First-principles data

We ran r2SCAN+SOC on Pd$_{3}$Fr$_{2}$Te$_{4}$(110) surface [Fmmm] (11.9 Å slab) (remark: doubtful: it includes the strain energy of another functional's geometry) and found that its surface energy σ is 0.54 J m⁻².
We ran r2SCAN+rVV10 on the (010) surface of PtNi3Si4 [P21/m] (3.4 Å film) (remark: doubtful: it includes the strain energy of another functional's geometry) and found that its surface energy σ is 1.77 J m⁻².
We ran r²SCAN on the (11-20) surface of Ag3Al [R-3m] (7.2 Å film) and found that its surface energy σ is 1.01 J m⁻².
We ran r²SCAN on half-Heusler BiNiZr(110) surface (11.0 Å slab) and found that its surface energy σ is 0.88 J m⁻².
We ran PET-OMAD-S (machine-learned potential) on alpha-cuprous aluminum tetrabromide(101) surface [P$\bar{4}$2c] (15.0 Å slab) and found that its surface energy σ is 0.07 J m⁻².
When Ag$_{2}$CaGeF$_{8}$(010) surface [Cmmm] (3.8 Å slab) is calculated with PET-MAD-S 1.6 (machine-learned potential), the surface energy σ is 0.11 J m⁻².
When the (001) surface of PdAu6In2 [C2/m] (8.0 Å film) is calculated with HSE06 (remark: doubtful: it includes the strain energy of another functional's geometry), the surface energy σ is 0.99 J m⁻².
We ran HISS on Mo$_{3}$V(110) surface [Fm$\bar{3}$m] (4.4 Å slab) (remark: doubtful: it includes the strain energy of another functional's geometry) and found that its surface energy σ is 3.40 J m⁻².
When ilmenite-type zinc tin trioxide(10$\bar{1}$1) surface (8.7 Å slab) is calculated with rigid-ion Morse (force field), the surface energy σ is 2.50 J m⁻².
We ran r²SCAN on InPdLa(10$\bar{1}$0) surface [P$\bar{6}$2m] (6.6 Å slab) and found that its surface energy σ is 1.10 J m⁻².
When the (100) surface of K2NiF4-type Ca2SiO4 [I4/mmm] (5.3 Å film) is calculated with SG4, the surface energy σ is 1.30 J m⁻².
When the (110) surface of ScZrN2 [P4/mmm] (4.5 Å film) is calculated with HSE06 (remark: doubtful: it includes the strain energy of another functional's geometry), the surface energy σ is 1.56 J m⁻².
When the (10-10) surface of Nb6FeAs2 [P-62m] (18.3 Å film) is calculated with r2SCAN+rVV10, the surface energy σ is 2.06 J m⁻².
We ran vdW-DF-cx on Cr$_{2}$Sc$_{2}$CSi$_{2}$(100) surface [C2/m] (8.5 Å slab) (remark: doubtful: it includes the strain energy of another functional's geometry) and found that its surface energy σ is 2.93 J m⁻².
When CdAgNaSe$_{2}$(11$\bar{2}$0) surface [P3m1] (4.3 Å slab) is calculated with PBEsol, the surface energy σ is 0.35 J m⁻².
When Co$_{5}$Fe(101) surface [P4/mmm] (14.3 Å slab) is calculated with PBEsol, the surface energy σ is 2.88 J m⁻².